First-principles data

A neutral C vacancy in MgV4GaC2 (P-6m2) (32-atom cell) was studied in BEEF-vdW, where its density of electronic states g(E) within roughly 0.4 eV on either side of the Fermi level equals 0.784 states/eV per atom. Within DFT-HSE06, H_i× in monoclinic TaMoS2Te2 (Pm, No. 6) (24 atoms/cell) (remark: doubtful: the average over energy may be far from the value at the Fermi level itself, and can even change the other way) is found to have a density of electronic states g(E) within roughly 0.4 eV on either side of the Fermi level of 0.357 states/eV per atom. Fe_Cr in cubic VCr4Al (F-43m, No. 216) (1 in every 16 substituted) was studied in vdW-DF-cx, where its density of electronic states g(E) within roughly 0.4 eV on either side of the Fermi level equals 0.684 states/eV per atom. Within mBEEF, ScIr2Ga4 (R-3m) is found to have a density of electronic states g(E) within roughly 0.4 eV on either side of the Fermi level of 0.440 states/eV per atom. As_Se (site 2 of 4) in trigonal TaWSe2Te2 (P3m1, No. 156) (1 in every 12 substituted) was studied in optB88-vdW, where its density of electronic states g(E) within roughly 0.4 eV on either side of the Fermi level equals 0.408 states/eV per atom. A neutral Hf-on-Al antisite (site 2 of 2) in Hf2ZrRhAu2Al3 (Amm2) (36-atom cell) was studied in rev-vdW-DF2, where its density of electronic states g(E) within roughly 0.4 eV on either side of the Fermi level equals 0.507 states/eV per atom. Within rVV10, V_Cu× in tetragonal YCu2Sb2S2O4 (I4/mmm, No. 139) (44 atoms/cell) is found to have a density of electronic states g(E) within roughly 0.4 eV on either side of the Fermi level of 0.375 states/eV per atom. Within DFT-PBEsol, Ta2Nb6Co (Immm) is found to have a density of electronic states g(E) within roughly 0.4 eV on either side of the Fermi level of 0.989 states/eV per atom and a mixing energy relative to Ta8Co and Nb8Co in the I4/mmm structure of 8.797 meV/atom. Within DFT (LDA), CrAg8 (I4/mmm) is found to have a density of electronic states g(E) within roughly 0.4 eV on either side of the Fermi level of 0.317 states/eV per atom and a largest local magnetic moment (spin contribution) of 4.111 Bohr magnetons. Within DFT-r2SCAN, V substituting for Ti (site 2 of 2) in Ti2Ir3Rh3 (P-6m2) (1 in 6) is found to have a density of electronic states g(E) within roughly 0.4 eV on either side of the Fermi level of 0.751 states/eV per atom. Bi_Sn in tetragonal HfRh6Sn (P4/mmm, No. 123) (1 in every 4 substituted) was studied in DFT-HSE06, where its density of electronic states g(E) within roughly 0.4 eV on either side of the Fermi level equals 0.454 states/eV per atom. Ti substituting for Zr in YZrN2 (R-3m) (1 in 7) was studied in HISS, where its density of electronic states g(E) within roughly 0.4 eV on either side of the Fermi level equals 0.188 states/eV per atom. Within DFT-HSE06, La_Sc× in monoclinic La2ScZrAs4 (P2/m, No. 10) (32 atoms/cell) is found to have a density of electronic states g(E) within roughly 0.4 eV on either side of the Fermi level of 0.233 states/eV per atom. A neutral O interstitial in Mg5CuZn4 (P4/mmm) (40-atom cell) was studied in DFT (LDA), where its density of electronic states g(E) within roughly 0.4 eV on either side of the Fermi level equals 0.284 states/eV per atom. Within AM05, hexagonal ordered Hf0.5Zr0.5Re2 (P6_3mc, No. 186) is found to have a density of electronic states g(E) within roughly 0.4 eV on either side of the Fermi level of 0.901 states/eV per atom. tetragonal Sr3Zr2RuO9 (P4/mmm, No. 123) was studied in DFT-r2SCAN, where its density of electronic states g(E) within roughly 0.4 eV on either side of the Fermi level equals 0.134 states/eV per atom and its electron spin polarization in an energy window around E_F equals -82.09 %.